monoclinic tungsten diphosphide, point defect V_P[0] (6-fold site), W-rich limit, 36-atom supercell by r2SCAN → ΔE_f 1.7 eV
tetragonal Pd14MnMg (space group P4/mmm), point defect V_Pd[0] (site 1 of 5), 32-atom cell, chemical potentials of the pure elements by MACE-MPA-0 (machine-learned potential) → ΔE_f 1.3 eV
trigonal ScRbS2O8 (space group P-3), point defect H_i[0], 36-atom cell, chemical potentials of the pure elements by HSE06 (remark: doubtful: the cells may differ in a second way, such as a distortion that only some of them made, so their differences needn't come from the stated change) → ΔE_f 2.3 eV
Ba2Pt3PdZn4 (space group P-4m2), neutral Zn vacancy (site 3 of 3), 30-atom cell, from the pure elements by r2SCAN → ΔE_f 1.2 eV
rhombohedral MoTaS3Se (space group R3m), point defect V_Se[0], 24-atom cell, chemical potentials of the pure elements by vdW-DF-C09 (remark: doubtful: it includes the strain energy of another functional's geometry) → ΔE_f 3.2 eV
cubic CoInSb (space group F-43m), point defect In_i[0], 24-atom cell, chemical potentials of the pure elements by rev-vdW-DF2 (remark: doubtful: it includes the strain energy of another functional's geometry) → ΔE_f 2.9 eV
B2 FeCo (space group Pm-3m), point defect Fe_Co[0], Fe-rich limit, 32-atom supercell by PET-OMat-S (machine-learned potential) → ΔE_f -0.1 eV
Zr3Ti4NiSi8 (space group Pm), neutral Ni interstitial, 32-atom cell, from the pure elements by r²SCAN+rVV10 → ΔE_f -0.5 eV
monoclinic AsOF (space group P2_1), point defect V_As[0], 36-atom cell, chemical potentials of the pure elements by HSE06+D3(BJ) (remark: doubtful: it includes the strain energy of another functional's geometry) → ΔE_f 6.0 eV
trigonal Bi2Ca3Sb (space group P-31m), point defect Sb_i[0], 36-atom cell, chemical potentials of the pure elements by optB88-vdW (remark: doubtful: it includes the strain energy of another functional's geometry) → ΔE_f 0.8 eV
hexagonal PdNbGe (space group P-62m), point defect Pd_Ge[0] (next to 3 Nb and 6 Pd), 27-atom cell, chemical potentials of the pure elements by MS-PBEl (remark: doubtful: it includes the strain energy of another functional's geometry) → ΔE_f 1.1 eV
LaAu9Zn3 (space group P-1), neutral Zn vacancy (6-fold site), 26-atom cell, from the pure elements by r2SCAN → ΔE_f 0.8 eV